Formula	System	Functional	Remark	Result
the aqueous cleavage of the Si-N bond of Si(CH3)3-NHSiH3 (a cluster model of SiCN) by HF2⁻ with NH4⁺	3 further explicit waters, etchant at 1 mol/L, its parts already together, direct path with no adduct	PBE0-D3(BJ)/SMD//B3LYP-D4	this method missed its lab check; ωB97M-V's Si-N barriers are far below those from measured etch rates	Δ‡G at 25 °C (greatest increase from the reactants or any preceding local minimum) 67.2 kJ/mol; base-10 logarithm of the per-bond Eyring rate in s⁻¹ at 25 °C and a pre-associated etchant concentration of 1 mol L⁻¹ 1.0
the aqueous cleavage of the Si-N bond of SiF3-NHSiH3 (a cluster model of silicon nitride) by HF	4 further explicit waters, etchant at 1 mol/L, associative path	DLPNO-CCSD(T)/CBS//B3LYP-D4 plus ωB97M-V/SMD solvation	this method missed its lab check; ωB97M-V's Si-N barriers are far below those from measured etch rates	Δ‡G at 25 °C (greatest increase from the reactants or any preceding local minimum) 46.9 kJ/mol; log10 of the Eyring rate constant per bond (s⁻¹) at 25 °C and 1 M etchant 4.6